When gaseous GaI2⁺ (cation of: gallium diiodide) is calculated with ωB97M-V//ωB97X-D3(BJ), the multiplicity of the most stable spin state is 1.
We ran LDA on r2SCAN+rVV10 geometries on the WN/o-ZrO2/WN stack in short circuit ((001)-oriented Pca2_1 film, N-terminated (0001) electrodes) (8 cation planes thick, NiAs-type WN strained to fit the film, abrupt single-domain model, polarization counted from cubic fluorite) (remark: not checked against measurements; the electrode is strained by up to 6.8%; an electrode reconstructed) and found that its out-of-plane internal field E_int in the film (positive if parallel to the polarization) is 8.7 MV/cm.
We ran optB88-vdW//r2SCAN+rVV10 on the reaction [C5H4N]* + Hf(NMe2)4 → NMe2* + [C5H4N]Hf(NMe2)3* (Hf(NMe2)4 = tetrakis(dimethylamido)hafnium) at a full inhibitor layer of pyridine (bound by pyridine → C5H4N* + H*; 3.8 per nm²) on bare (001) face of TiSi2 in the C54 structure (Strukturbericht notation) (1.57 nm² cell) (remark: not checked against measurements; from a constrained structure, not a true saddle; the slab has a lower form) and found that its apparent activation energy relative to the separated reactants is 2.57 eV and its activation barrier from the adsorbed state is 3.50 eV.
We ran HSE06 on O vacancy decorated with 2 F atoms near the amorphous Al2O3/amorphous InGaZn4O7 interface (0.2 Å into the amorphous Al2O3 from interface 1) (remark: one site in one model) and found that its net spin moment of the cell at charge +1 is 1 μ_B and its peak single-atom spin from Hirshfeld population analysis, on O, in the +1 charge state is 0.63 μ_B.
We ran r2SCAN with semicore states on an O atom (bonded to 2 In and 1 Ga at 1.83 to 2.25 Å) in indium gallium oxide (amorphous, 1 In per 1 Ga) (defect-free, quenched sample 3) (remark: such values missed their lab check; a learned potential made the glass) and found that its electric quadrupole coupling constant C_Q of the O-17 nucleus is 4.68 MHz.
When the reaction AsH2C(CH3)3(g) → AsHC(CH3)3* + H* (dissociative adsorption) at facing atoms of two dimer rows (bare Si and bare Si) on bare Si(001) slab with 2×1 surface periodicity (2.36 nm² cell) is calculated with rev-vdW-DF2//r2SCAN+rVV10 (remark: not checked against measurements), the reactant E_ad (negative for exothermic adsorption) is -1.36 eV.
We ran ωB97M-V/SMD//B3LYP-D4 on the aqueous oxidation of the Si-Si bond of Si(SiH3)(CH3)(OH)-SiH3 (a cluster model of silicon with carbon) by H2O2 (3 further explicit waters, etchant at 1 mol/L, multistep oxidation) (remark: this method missed its lab check) and found that its Gibbs energy of activation at 25 °C taken as the largest increase from the reactants or any preceding minimum is 119.2 kJ/mol, its log10 of the per-bond transition state theory rate in s⁻¹ at 25 °C in 1 M etchant is -8.1 and its log10 k_Eyring (second order, per bond, k in L mol⁻¹ s⁻¹, dilute limit, 25 °C) is -8.1.
We ran HSE06 on r2SCAN geometries on a Zn atom (bonded to 4 O; 3.40 Å from the defect) at an O vacancy holding one H (charge -1; as H on metal; the missing O was bonded to 2 In, 1 Ga and 1 Zn; nearest metals In at 1.3 Å, In at 2.1 Å, Ga at 2.3 Å, Zn at 2.7 Å and Ga at 3.4 Å) in amorphous InGaZnO4 quenched at 3 K/ps (remark: such values missed their lab check; a learned potential made the glass; metals trap two of the electrons, and in HSE06 such forms are almost never as stable as charge +1) and found that its QCC C_Q for Zn-67 is 22.4 MHz.
We ran r2SCAN+rVV10 on Co single atom on pristine GaS monolayer, free-standing (where it lands) (remark: this method missed its lab check) and found that its out-of-plane distance from the centre plane of the sheet is 2.90 Å.
When a Cl atom (in Cl3MoO; bonded to Mo, and to 2 Cu of the surface) of reacted MoOCl4 (split into Cl3MoO (on Cu) and Cl (on Cu)) on adsorbate-free Cu(111) (coverage 1.14 per nm²) is calculated with r2SCAN+rVV10 (remark: other products may be lower), the Cl–Mo bond length is 2.53 Å, the closest Cl–Cu contact distance to the surface is 2.38 Å, the maximum Cl–Cu bond distance to the substrate is 2.55 Å and the perpendicular height above the outermost heavy atom of the adsorbate-free substrate is 2.2 Å.
When oxygen vacancy in amorphous In–Zn–O (In:Zn = 1:3) (mean over samples, Fermi level at the conduction band minimum, against ½O2) is calculated with DD-PBE0 (remark: a learned potential made the glass; not checked against measurements), the min. E_f over sites (charge state +2) is 2.33 eV and the min. E_f over sites (charge state 0) is 2.42 eV.
We ran PBEsol on HSE06 geometries on a phosphorus substitutional on silicon neighboring an arsenic substitutional on silicon in α-quartz O2Si (P3_221) (charge +1, spin 1/2, about C1 symmetry, nucleus: O with 1 P at 1.52 Å and 1 As at 2.01 Å, 2.01 Å from the atom with the most spin) (remark: this charge is never the stable one) and found that its isotropic part of the ¹⁷O hyperfine tensor is -144 MHz, its oxygen-17 anisotropic hyperfine constant b, defined by A∥ = a + 2b is -35.3 MHz, its ¹⁷O C_Q is -5.67 MHz and its spin-up minus spin-down electron count in the atom's Voronoi cell is 0.220 electrons.
We ran PBEsol on scandium-doped tetragonal HfO2 (space group P42/nmc) with Sc on 6.25% of its cation sites and compensating vacancies on 1.56% of its O sites (stress-free, one quasi-random Hf30Sc2O63 cell) (remark: the same calculation in r2SCAN+rVV10 missed its lab check; functionals disagree widely) and found that its one third of the trace of the static dielectric tensor at fixed strain is 74.7, its lowest principal clamped static permittivity ε^S is 19.4, its intermediate principal clamped static permittivity ε^S is 96.3 and its largest principal static dielectric constant at fixed strain is 108.6.
When the initial uptake of bis(ethylcyclopentadienyl)ruthenium after the inhibitor acetylacetone (enol) (100 Pa; a layer with a one-molecule gap in each cell wherever it stays) on bare Ru(0001) versus methylated amorphous SiO2 (a model of SiOCH), with 2.8 Si-CH3 and 1.4 OH per nm² (precursor at 10 Pa) is calculated with transition-state theory on r2SCAN+rVV10 (no better than guessing on published processes) (remark: this method missed its lab check on sticking probabilities; first steps on ideal surfaces, not a film's selectivity; one patch of a glass that a learned potential made; the slab may have a lower form; this approach missed its lab check on selectivity; uptake on Ru(0001) may be too high; uptake on SiOCH may be too high), the log10 of the relative uptake rate on Ru(0001) versus SiOCH at 250 °C is 18.6 and the log10 of the relative uptake rate on Ru(0001) versus SiOCH at 350 °C is 15.2.
When wurtzite-structure Al0.67Sc0.33N containing 2.08 at.% calcium and 2.08 at.% hafnium relative to total cations (stress-free, one quasi-random Al30Sc16HfCaN48 cell, lowest unconstrained path found for polarization reversal in 48 formula units) is calculated with HSE06 on r2SCAN+rVV10 geometries (remark: not checked against measurements; its saddle is one of uniform reversal), the switching barrier E_b is 68.0 meV per formula unit.
When an extra Y atom in amorphous Si4O5N2 (charge 0, mean over cells' lowest sites) is calculated with r2SCAN (remark: this method missed its lab check; a learned potential made the glass; an electronic state is unsure), the distance between Y and the closest atom is 2.17 Å.
When a manganese substitutional on zinc in OZn (in its lowest form at each charge) is calculated with HSE06 (remark: not checked against measurements), the formation energy relative to the unstrained crystal at -1.5% hydrostatic volume strain, defect charge 0 is 39 meV, the formation energy relative to the unstrained crystal at +1.5% hydrostatic volume strain, defect charge 0 is -38 meV, the E_form(ε_biax = -2%) − E_form(ε_biax = 0), (001) plane, q = 0 is 52 meV, the E_form(ε_biax = +2%) − E_form(ε_biax = 0), (001) plane, q = 0 is -65 meV, the formation energy at -1% strain under [100] uniaxial stress relative to the unstrained crystal, charge state 0, energetically most favourable orientation is 8 meV and the formation energy at +1% strain under [100] uniaxial stress relative to the unstrained crystal, charge state 0, energetically most favourable orientation is -9 meV.
When a single F-for-O substitution in an amorphous oxide with cation composition In:Ga:Zn = 1:1:2 (charge +1, as a fluoride ion, with F bonded to Ga at 1.87 Å, Zn at 2.07 Å) is calculated with r2SCAN (remark: a learned potential made the glass), the highest local vibrational mode frequency of the defect (harmonic, frozen host) is 469 cm-1 and the QTAIM charge of that F atom is -0.79 e.
We ran r2SCAN on an In atom (bonded to 5 O; 2.76 Å from the defect) at an O vacancy (charge 0; the missing O was bonded to 2 In and 2 Ga; nearest metals Ga at 1.8 Å, In at 1.8 Å, Ga at 2.2 Å, In at 2.8 Å and Ga at 3.5 Å) in indium gallium oxide (amorphous, 1 In per 2 Ga) (remark: not checked against measurements; a learned potential made the glass; includes a lasting rearrangement of the glass; with the core hole its sign may differ) and found that its initial-state In 1s binding energy relative to the average for indium in the defect-free film is -0.03 eV and its In 1s BE shift (initial state only, same atom, defective minus pristine) is 0.00 eV.
When a 3-atom Al cluster on θ-TaN(0001) terminated by one monolayer of NH in the next N positions (unreacted with the surface) is calculated with PBEsol (remark: the same calculation in r2SCAN+rVV10 missed its lab check; an idealized termination), the energy of the heaped or upright form less the flat-lying form is -0.10 eV.
We ran rev-vdW-DF2 on the reaction CH3CH(C)OH* → CH3CHC* + OH* on Co(0001) and found that its TS C···O distance (bond cleavage) is 2.05 Å, its ν_imag of the transition state (magnitude, slab frozen) is 384 cm-1, its q_ads(TS), net Bader charge is -0.73 e and its zero-point energy contribution to the forward activation barrier is -0.10 eV.
When the etch step SF6(g) → 3 F (each on 1 Ir) + SF3 (near the surface, with no covalent bond to it), where the SF3 is held as a cation (SF6 breaking its S-F bond) on bare Ir(111) (1.02 nm² cell) is calculated with r2SCAN+rVV10 (remark: not checked against measurements), the binding energy of the reactant on the surface before reaction (negative if bound) is -0.31 eV and the reaction energy ΔE_r from the isolated reactants to the product is -1.42 eV.
We ran HSE06 on a copper substitutional on zirconium in ordered Hf0.5Zr0.5O2 (P2_1) (an ordered alloy, with the pure elements as reservoirs) (remark: a hybrid suits this metal reservoir poorly; not checked against measurements) and found that its energy of formation for net charge -3 with the electron chemical potential at the VBM is 18.76 eV.
When the second transition state in the aqueous cleavage of the Si-N bond of Si(NH2)(OH)2-NHSiH3 (a cluster model of silicon nitride) by acid hydrolysis with H3O⁺ (3 further explicit waters, etchant at 1 mol/L, associative path; at this point: H transfer) is calculated with ωB97M-V/SMD//B3LYP-D4, the Wiberg bond index of the Si–N bond to the leaving group is 0.77, the IAO-derived charge of the silicon center is 1.82 e and the IAO charge on the leaving N is -1.19 e.
We ran r2SCAN+rVV10 on single Ti atom on freestanding monolayer 1H-WS2 with one W and three adjacent S atoms removed from the upper face (at the transition state for passing through) and found that its atom height above the monolayer mid-plane is -0.17 Å, its Ti Bader charge is 1.47 e, its Hirshfeld magnetic moment of Ti is 0.15 μ_B, its total spin magnetic moment is 0 μ_B, its nearest-neighbour Ti–S distance is 2.31 Å and its nearest-neighbour Ti–W distance is 2.93 Å.
We ran CCSD(T)//ωB97X-D3(BJ) on the gas-phase dissociative ionization e⁻ + Ga(SiH3)3 → Ga(SiH3)2⁺ + SiH3 + 2 e⁻ (remark: not checked against measurements) and found that its thermochemical threshold at 0 K is 9.06 eV.
We ran optB88-vdW//r2SCAN+rVV10 on the reaction [C6H5N]H* + Hf(NEtMe)4 → [C6H5N]Hf(NEtMe)3* + HNEtMe (Hf(NEtMe)4 = tetrakis(ethylmethylamido)hafnium) at a full inhibitor layer of aniline (bound by aniline → C6H6N* + ½ H2; 1.9 per nm²) on bare Ru(0001) (1.57 nm² cell) (remark: not checked against measurements) and found that its apparent activation energy relative to the separated reactants is -0.64 eV, its activation barrier from the adsorbed state is 0.72 eV, its ΔE_r for forming the adsorbed products from the non-interacting reactants is -1.66 eV and its reaction energy to the fully separated products, referenced to the separated reactants is -0.88 eV.
When [AsCl3] in aqueous solution (trigonal pyramidal, singlet) is calculated with ωB97M-V/SMD//B3LYP-D4 with no outer waters, the IAO partial charge of As is 0.95 e and the IAO charge per coordinated Cl (avg.) is -0.32 e.
We ran ωB97M-V//ωB97X-D3(BJ) on gaseous Ir(NH3) (name: ammineiridium) and found that its Ir 6s weight in the excess-electron MO of the fragmented anion is 92 %, its proportion of the fragmented anion's extra-electron orbital not accounted for by shells occupied in the isolated atoms is 4 % and its root-mean-square (RMS) radius of the attached electron's orbital in the fragmented anion is 2.1 Å.
When a silicon substitutional on gallium neighboring a lithium substitutional on gallium in GaN (charge -1, Cs symmetry, local vibrational mode: the highest of 5 found about its light atoms, mainly a stretch of N-Si) is calculated with RPBE at r2SCAN's lattice (remark: further local modes may be missing), the ν_harm is 863 cm-1.
We ran RPBE on interstitial hydrogen in Rh (Fm-3m) (remark: not checked against measurements) and found that its formation energy relative to the most stable H site is 0.00 eV.
We ran HSE06 on r2SCAN geometries on an O atom (bonded to 2 In and 1 Ga at 1.79 to 2.24 Å) in amorphous mixed oxide of indium, gallium and zinc in the atomic proportions 2:1:2 (defect-free, quenched sample 3) (remark: such values missed their lab check; a learned potential made the glass) and found that its electric quadrupole coupling constant C_Q of the O-17 nucleus is 4.52 MHz.